[ωB97M-V//ωB97X-D3(BJ)] gas-phase reaction Ru(C2H5)Cp(CO)2 + Si(OH)(OSiH3)3 → RuCp(OH)(CO)2 + Si(OSiH3)3(CH2CH3), second reactant: a molecular model of a lone silanol; surface modeled: silica: κ_Eck at 100 °C for the highest-lying TS = 1, κ_Eck at 200 °C for the highest-lying TS = 1, κ_Eck at 300 °C for the highest-lying TS = 1, κ_Eck at 400 °C for the highest-lying TS = 1
[ωB97M-V//ωB97X-D3(BJ)] the gas-phase ligand exchange TiF4 + Al(C2H5)3 → Ti(C2H5)F3 + Al(C2H5)2F: κ_Eck at 100 °C for the highest-lying TS = 1, κ_Eck at 200 °C for the highest-lying TS = 1, κ_Eck at 300 °C for the highest-lying TS = 1, κ_Eck at 400 °C for the highest-lying TS = 1
[ωB97M-V//ωB97X-D3(BJ)] the gas-phase reaction MoO2Br2 + Si(OH)2(OSiH3)2 → MoO2(OSi(OH)(OSiH3)2)Br + HBr, second reactant: a molecular model of a geminal silanol; surface modeled: silica (remark: another of the model's groups binds in the highest saddle, which may lie too low): κ_Eck at 100 °C for the highest-lying TS = 1.3, κ_Eck at 200 °C for the highest-lying TS = 1.2, κ_Eck at 300 °C for the highest-lying TS = 1.1, κ_Eck at 400 °C for the highest-lying TS = 1.1
[ωB97M-V//ωB97X-D3(BJ)] gas-phase oxidative addition Ru(C2H5)Cp(CO) + CH3CH2I → Ru(C2H5)2CpI(CO): κ_Eck at 100 °C for the highest-lying TS = 1.1, κ_Eck at 200 °C for the highest-lying TS = 1.1, κ_Eck at 300 °C for the highest-lying TS = 1.1, κ_Eck at 400 °C for the highest-lying TS = 1
[ωB97M-V//ωB97X-D3(BJ)] gas-phase reaction SiCl(CH3)3 + Si(OH)(NH2)3 → Si(CH3)3(OSi(NH2)3) + HCl, second reactant: a molecular model of a silanol on nitride; surface modeled: silicon nitride: κ_Eck at 100 °C for the highest-lying TS = 1, κ_Eck at 200 °C for the highest-lying TS = 1, κ_Eck at 300 °C for the highest-lying TS = 1, κ_Eck at 400 °C for the highest-lying TS = 1
[ωB97M-V//ωB97X-D3(BJ)] gas-phase reaction Al(CH3CH(CH3)O)(CH3)2 + cyclo[NHSiH2NHSiH2] → Al(NHSiH2NHSiH2CH3)(CH3CH(CH3)O)(CH3), second reactant: a molecular model of a silazane ring of two Si; surface modeled: silicon nitride: κ_Eck at 100 °C for the highest-lying TS = 1, κ_Eck at 200 °C for the highest-lying TS = 1, κ_Eck at 300 °C for the highest-lying TS = 1, κ_Eck at 400 °C for the highest-lying TS = 1
[ωB97M-V//ωB97X-D3(BJ)] gas-phase reaction MoF6 + Si(NH2)(OSiH3)3 → Mo(NH2)F5 + SiF(OSiH3)3, second reactant: a molecular model of an amino group on oxide; surface modeled: silicon oxynitride: κ_Eck at 100 °C for the highest-lying TS = 1, κ_Eck at 200 °C for the highest-lying TS = 1, κ_Eck at 300 °C for the highest-lying TS = 1, κ_Eck at 400 °C for the highest-lying TS = 1
[ωB97M-V//ωB97X-D3(BJ)] gas-phase abstraction Ru(EtCp)(dmpd) + H → Ru(CH3C(CH2)CHC(CH2)CH2)(EtCp) + H2, dmpd: 2,4-dimethylpentadienyl: κ_Eck at 100 °C for the highest-lying TS = 4.6, κ_Eck at 200 °C for the highest-lying TS = 2.5, κ_Eck at 300 °C for the highest-lying TS = 1.9, κ_Eck at 400 °C for the highest-lying TS = 1.6